Calculated properties

According to r2SCAN with HSE06 band edges, a cerium-on-zinc substitution in Zn2SeS in R3m (Wyckoff site 3a, (x, y, z) = (0, 0, 0.49), atomic chemical potentials minimizing the defect formation energy) (remark: further charges may be stable) has a formation energy with Fermi level at valence band top (charge +2) of 0.34 eV, a formation energy with Fermi level at valence band top (charge +1) of 0.21 eV and a formation energy with Fermi level at valence band top (charge 0) of 2.76 eV.
According to r2SCAN with HSE06 band edges, Sb on Ge's site in BeCdGe2P4 in I-4 (site 2b at 0 0 0.5) has a zero phonon line (hole capture at charge 0) of 1.11 eV, a relaxation energy (hole capture at charge 0) of 0.26 eV, a mean phonon energy (hole capture at charge 0) of 34 meV, a lower bound on the Huang Rhys factor (hole capture at charge 0) of 7.5, a classical barrier to nonradiative capture (hole capture at charge 0) of 0.70 eV and an emission peak if radiative (hole capture at charge 0) of 0.85 eV.
According to r2SCAN+rVV10 with HSE06 band edges, a scandium-on-yttrium antisite in YSc2In3Se6 in C2/m (at the allowed chemical potentials that minimize its formation energy) has a formation energy with Fermi level in mid gap of 0.00 eV.
At the r2SCAN+U level, the (0001) facet of Ba3Ta2VO9 in P-3m1 (terminated by a half layer of V, with Ba beneath, from the bulk band edges) shows an ionization potential of 2.5 eV.
According to r2SCAN with HSE06 band edges, Mg on Cu's site in delafossite CuAlO2 in R-3m (in the growth that favours it most) has a formation energy with Fermi level at valence band top (charge +1) of 1.29 eV, a formation energy with Fermi level at valence band top (charge 0) of 3.88 eV and a formation energy with Fermi level at valence band top (charge -1) of 7.11 eV.
According to r2SCAN+rVV10 with HSE06 band edges, a tellurium-on-antimony substitution in CsSbPo2 in P2_1/c (at the allowed chemical potentials that minimize its formation energy) has a formation energy with Fermi level in mid gap of 0.75 eV.
According to r²SCAN, the (001) facet of Sr2YbSbO6 in P2_1/c (terminated by 2 O, with YbSb beneath, from the bulk band edges) has an ionization potential of 5.3 eV.
At the r2SCAN with HSE06 band edges level, an arsenic-on-sulfur substitution in Zn4P6N12S in I-43m shows a transition level above valence band (+2/+1) of 0.24 eV, a transition level below conduction band (+2/+1) of 5.58 eV, a transition level above valence band (+1/0) of 0.94 eV, a transition level below conduction band (+1/0) of 4.89 eV, a transition level above valence band (0/-1) of 1.73 eV and a transition level below conduction band (0/-1) of 4.10 eV.